- BeCd2ZnSe4 (Pm), +1.5% biaxial strain in the (100) plane, other dimensions held: revPBE reciprocal of the direction-averaged inverse hole effective mass 0.288 mₑ
- Sc2Se2Te, sheet, +0.75% biaxial strain in its plane: PBE (remark: doubtful) E_vac − E_VBM 5.53 eV
- TiGe2O6 (C2, monoclinic), [001] axis strained by +3%, remaining dimensions unchanged: PBEsol conduction-band effective mass 1.50 mₑ
- Cd3SeTe2 (P3m1, trigonal), uniaxially strained by -1.2% along [0001]: bond-order (force field) strain energy per atom 0.784 meV per atom, stress along the uniaxial loading direction (positive for tension) -0.654 GPa
- BaPbZr2O6 (I4mm), -1.6% biaxial strain in the (001) plane: PBEsol εzz (z normal to the (001) plane) 1.579 %
- NbOBr3 (C2/m): optB88-vdW computed minimum direct band gap 1.559 eV
- ZrCu2Cd (Fm-3m, cubic): LDA (remark: doubtful: it includes the strain energy of another functional's geometry) formation energy per atom -0.17 eV/atom
- Cu6GaBi (P-6m2, hexagonal): AM05 (remark: doubtful: it includes the strain energy of another functional's geometry) formation energy per atom 0.14 eV/atom